Computed values

Within MS-PBEl, Cs$_2$MoI$_3$Br$_3$ (space group P-3m1) (2/2 SL) (remark: doubtful: it includes the strain energy of another functional's geometry) is found to have an enthalpy of formation of -1.00 eV/atom. Within HSE06 hybrid DFT, RbK2Cu3P2 (space group R-3m, No. 166) is found to have an enthalpy of formation of -0.41 eV/atom. ZrNbFe (space group P4/mmm) (1/1 SL) was studied in MACE-MPA-0 (machine-learned potential), where its enthalpy of formation equals -0.03 eV/atom. ZrNbAl (space group P4/nmm) was studied in DFT-LDA (remark: doubtful: it includes the strain energy of another functional's geometry), where its enthalpy of formation equals -0.27 eV/atom. ZnCrN$_2$ (space group P6$_3$mc) was studied in RPA@r²SCAN, where its enthalpy of formation equals -0.17 eV/atom. Within MACE-MPA-0 (machine-learned potential), Ru$_3$Co$_2$Ni (space group P3m1) is found to have an enthalpy of formation of 0.12 eV/atom. RhSnPb (space group Pba2) (2/2 SL) was studied in MACE-MPA-0 (machine-learned potential), where its enthalpy of formation equals -0.23 eV/atom. A sheet of InGaSe$_2$ was studied in rev-vdW-DF2, where its enthalpy of formation equals -0.45 eV/atom. MnAlB (space group C2/m) was studied in DFT-LDA (remark: doubtful: it includes the strain energy of another functional's geometry), where its enthalpy of formation equals -0.35 eV/atom. TiNbAl$_2$ (space group P4/mmm) (3/3 SL) was studied in BEEF-vdW, where its enthalpy of formation equals -0.37 eV/atom. Within PET-OMat-S (machine-learned potential), MoWFe6 (space group C2/m) (2 + 2 superlattice) is found to have an enthalpy of formation of 0.06 eV/atom. HfTiV4Mo2N4 (space group Pmm2) (1 + 1 superlattice) was studied in SG4 (remark: doubtful: it includes the strain energy of another functional's geometry), where its enthalpy of formation equals -0.87 eV/atom. Within SevenNet-0 (machine-learned potential), Ti$_3$SnN (space group Cmcm) is found to have an enthalpy of formation of -1.03 eV/atom. Within r²SCAN+SOC, TiW (space group Pm-3m) is found to have an enthalpy of formation of 0.14 eV/atom. Within HSE06 hybrid DFT, Hf$_8$VMo (space group P2/m) (1/1 SL) (remark: doubtful: it includes the strain energy of another functional's geometry) is found to have an enthalpy of formation of 0.04 eV/atom. Within HSE06 hybrid DFT, Nb$_2$Ta$_2$Co$_6$AgIr (space group R3m) (1/1 SL) is found to have an enthalpy of formation of 0.33 eV/atom. Within r2SCAN meta-GGA, D022 niobium trialuminide is found to have an enthalpy of formation of -0.49 eV/atom. Within OFR2, HgGeBiSb (space group P-4) (2/2 SL) (remark: doubtful: it includes the strain energy of another functional's geometry) is found to have an enthalpy of formation of 0.15 eV/atom. Within HSE06+D3(BJ), NbMoS4 (space group R3m) (1 + 1 superlattice) is found to have an enthalpy of formation of -1.15 eV/atom. M-fergusonite lutetium orthoniobate was studied in MACE-MPA-0+D3(BJ) (machine-learned potential), where its enthalpy of formation equals -3.35 eV/atom. Y$_4$PdPtAl$_2$ (space group Pmm2) (1/1 SL) was studied in PET-OMat-S (machine-learned potential), where its enthalpy of formation equals -0.74 eV/atom. OsRuN4 (space group Pmn21) (2 + 2 superlattice) was studied in PET-OMat-S (machine-learned potential), where its enthalpy of formation equals 0.36 eV/atom. Ag$_2$ScAlO$_4$ (space group P2/m) (3/3 SL) was studied in HSE06 hybrid DFT, where its enthalpy of formation equals -2.18 eV/atom. W2B3 (space group Cmcm) was studied in DFT (PBEsol), where its enthalpy of formation equals -0.26 eV/atom. Within DFT (PBEsol), BaSrC$_4$ (space group Cm) (1/1 SL) is found to have an enthalpy of formation of 0.12 eV/atom. BaSrO4 (space group C2/m) (1 + 1 superlattice) was studied in HSE06 hybrid DFT, where its enthalpy of formation equals -1.95 eV/atom. VMoC$_2$ (space group P3m1) (4/4 SL) was studied in DFT-LDA (remark: doubtful: it includes the strain energy of another functional's geometry), where its enthalpy of formation equals -0.16 eV/atom. YNiCuZn (space group R3m) was studied in RPA@r²SCAN, where its enthalpy of formation equals -0.31 eV/atom. CoPdMnNi (space group R-3m) (2/2 SL) was studied in DFT (PBEsol), where its enthalpy of formation equals 0.12 eV/atom. CrMoP2 (space group P-3m1) (1 + 1 superlattice) was studied in r²SCAN-L, where its enthalpy of formation equals -0.50 eV/atom. Within MACE-MPA-0+D3(BJ) (machine-learned potential), CsKCeI$_5$Br (space group Cm) (2/2 SL) is found to have an enthalpy of formation of -1.71 eV/atom. AgInSeS (space group Pm) (1 + 1 superlattice) was studied in r2SCAN meta-GGA, where its enthalpy of formation equals -0.46 eV/atom.